RPBE//r²SCAN+rVV10 run on fluorinated (-111) surface of monoclinic HfO2 with 18.3 F atoms per nm², reaction Hf(acac)2* + 2 F* → Hf vacancy + HfF2(acac)2(g) at a top Hf atom (originally bonded to 6 F; already out on the surface, 6.3 Å from its lattice site), reconstructed surface, 1.31 nm² cell (remark: not checked against measurements; the surface has many rebuilt forms, and lower ones may exist; the surface is metastable, as it has a lower form) finished: desorption energy of the etch product = 0.36 eV
DFT-HSE06 run on P substituting for Se in an isolated 2H-WSe2 monolayer biaxially stretched by 4% (remark: such sites, shapes and spins missed their lab check) finished: net spin moment (charge +1) = 0.0 μB, distance from the P atom to its nearest neighbour, W (charge +1) = 2.36 Å, Bader charge of the P atom (charge +1) = -0.57 e, net spin moment (charge 0) = 1 μB, distance from the P atom to its nearest neighbour, W (charge 0) = 2.40 Å, Bader charge of the P atom (charge 0) = -0.59 e
transition-state theory with Eckart tunneling on r²SCAN-D4//ωB97X-D3(BJ) run on the gas-phase ligand exchange Al(CH3)2Cl + Si(CH3)3(N(CH3)2) → Al(N(CH3)2)(CH3)Cl + Si(CH3)4 (remark: not checked against measurements) finished: log10 of the rate constant in cm³ molecule⁻¹ s⁻¹ (100 °C, high-pressure limit) = -26.0, log10 of the rate constant in cm³ molecule⁻¹ s⁻¹ (200 °C, high-pressure limit) = -24.2, log10 of the rate constant in cm³ molecule⁻¹ s⁻¹ (300 °C, high-pressure limit) = -23.1, log10 of the rate constant in cm³ molecule⁻¹ s⁻¹ (400 °C, high-pressure limit) = -22.2
a mean-field microkinetic model on RPBE//rev-vdW-DF2 (worse than guessing on published processes) run on Pt thermal ALD on the Pt(111) surface with Pt(acac)2 as the precursor and CH3CH(CH3)OH as the co-reactant, doses: 10 Pa for 2 s then 100 Pa for 10 s, with 5 s purges, acac: acetylacetonate (remark: this model missed its lab check; the model has no sink for the precursor's carbon, so any that stays limits growth; no growth of Pt; that may be false, as this functional puts deposition too far uphill) finished: net Pt growth per cycle (100 °C) = 0.00 atoms/nm², net Pt growth per cycle (200 °C) = 0.00 atoms/nm², net Pt growth per cycle (300 °C) = 0.00 atoms/nm², net Pt growth per cycle (400 °C) = 0.00 atoms/nm²
HISS run on V_O–H pair near the SiO2/GaN heterointerface on the polar faces, 1.2 Å deep in a-SiO2 on Ga-face GaN (0001), interface 1 (remark: one site in one model; includes a wider rearrangement of the stack; not checked against measurements) finished: binding energy (positive if bound) relative to a free H atom (charge +1 before and after) = 3.57 eV, binding energy (positive if bound) relative to a free H atom (Fermi level at the CBM of GaN) = 3.41 eV
DFT-r2SCAN run on CoSi2 (Fm-3m, cubic), V_Co–Ar complex, Ar coordinated by 8 Si finished: Bader charge of Ar = -0.22 e, Bader volume of Ar = 17.0 Å³
DFT-HSE06 run on hydrogen interstitial (H_i) in amorphous Sn-Zn oxide with Sn:Zn = 1:1, 155-atom supercell, sample 3 (remark: a learned potential made the glass; the activation energy is too high, to judge by measurements on In-Ga-Zn oxides) finished: long-range migration barrier from the deepest site (charge +1) = 1.15 eV
HSE06 on r²SCAN geometries run on a-In-Zn-O (cation ratio In:Zn = 5:1), In atom (bonded to 6 O at 2.09 to 2.33 Å), non-defective cell, melt-quench realization 3 (remark: such values missed their lab check, which had only other elements; a learned potential made the glass) finished: quadrupole coupling C_Q of ¹¹⁵In = -253 MHz